Computed values

Calculations on a neutral platinum-site vacancy (next to 1 S and 5 Se) in Pt₃S₃Se₅Sn (space group Pm) (24-atom host supercell) with rev-vdW-DF2 yield a theoretical gap between filled and empty levels of 0.000 eV.
Calculations on substitutional germanium on the phosphorus site in As₃Cd₂PSi₂ (space group C2) (sublattice concentration 1/4) with CAM-B3LYP yield a theoretical gap between filled and empty levels of 2.849 eV, a net spin moment of the cell of 1 μB and a largest spin moment on one atom of 0.247 μB.
Calculations on a neutral P vacancy (next to 4 In) in In4AlP2Sb3 (space group P1) (30-atom cell) with HSE06 yield a theoretical gap between filled and empty levels of 0.000 eV.
Calculations on substitutional platinum on the tantalum site in tantalum pentoxide (space group Pmmn) (x_Pt = 25%) with HSE06 (remark: doubtful: a hybrid seldom loses a moment, so this one has probably kept a false state from its start) yield a theoretical gap between filled and empty levels of 0.000 eV, a net spin moment of the cell of 0.000 μB and a largest spin moment on one atom of 0.001 μB.
Calculations on a neutral Co-on-Ac antisite in Ac2CoSnO6 (space group C2/m) (30-atom cell) with HSE06 (remark: not the ground state) yield a theoretical gap between filled and empty levels of 0.796 eV, a net spin moment of the cell of 13 μB and a largest spin moment on one atom of 3.154 μB.
With HSE06, we obtain for a neutral Mo interstitial in WMoS3Te (space group R3m) (24-atom cell) a theoretical gap between filled and empty levels of 0.016 eV.
With SCAN+rVV10, we obtain for substitutional chromium on the magnesium site in magnesium nitride (space group Ia3̄) (sublattice concentration 1/24) a theoretical gap between filled and empty levels of 0.612 eV.
With AM05, we obtain for As₄Ga₃In₂P (space group Cm) a theoretical gap between filled and empty levels of 0.143 eV.